{"compound": "orthorhombic B1 P2 Sc1", "space_group": "Amm2", "system": "P = 8 GPa", "method": "DFT (PBEsol)", "volume [Å³ per atom]": 14.1}
{"compound": "rhombohedral As2 Sn2 Sr1", "space_group": "R-3m", "system": "-1.6% biaxial strain parallel to (0001)", "method": "MACE-MPA-0 (machine-learned potential)", "remark": "without LO-TO splitting", "top optical phonon [cm⁻¹]": 182}
{"compound": "CsCl-type nickel monoaluminide", "method": "DFT-LDA", "density of states within about 0.2 eV of the Fermi level [states/eV per atom]": 0.397, "mean Fermi velocity [10⁵ m/s]": 7.195}
{"compound": "tetragonal Al2 Na2 Si1 Sn1", "space_group": "P4mm", "method": "PET-OMat-S (machine-learned potential)", "shear modulus (Hill average) [GPa]": 16.66, "Young's modulus (Hill average) [GPa]": 42.76, "elastic constant C11 [GPa]": 58.63, "elastic constant C12 [GPa]": 27.47, "elastic constant C13 [GPa]": 17.67, "elastic constant C33 [GPa]": 54.46}